First-principles data

Within DFT-PBEsol, Ba₂Pt in #166 is found to have a formation energy of -0.60 eV/atom.

Within LDA+U, Br₆GeMn₂ in #12 (remark: doubtful: differences from other cells or methods may come from unequal k-meshes, smearings or other settings) is found to have an effective mass of electrons of 0.59 m_0.

Ag substituting for Cd in a sheet of CdI2 (1 in 12) was studied in hybrid DFT (HSE06), where its ionization potential equals 6.61 eV.

Within DFT-PBEsol, CaCl₆CsSb(11-20) in #149 (3.5 Å thick film) is found to have an E_surf of 0.21 J/m2.

Within HISS, Ta substituting for Zr (site 1 of 2) in MgZr6Sn in P-6m2 (1 in 18) is found to have a mean density of states in a window of roughly ±0.4 eV centred on EF of 0.456 states/eV per atom.

MgLa2Ir3Ge4 in C222 was studied in DFT (r2SCAN), where its lattice parameter along the a axis equals 6.117 Å, its unit-cell parameter b equals 6.127 Å and its unit-cell parameter c equals 10.38 Å.

TaNb2Co9 in R-3m was studied in MACE-MPA-0 (machine-learned potential), where its elastic constant C44 equals 83.34 GPa, its VRH Poisson's ratio equals 0.315, its polycrystalline P-wave velocity equals 5.972 km/s, its vt (polycrystal) equals 3.102 km/s and its elastic-constant Debye temperature TD equals 448.9 K.

CuHfPd₂(100) in #139 (9.8 Å thick film) was studied in DFT (r2SCAN), where its mean density of states in a window of roughly ±0.2 eV centred on EF equals 0.679 states/eV per atom.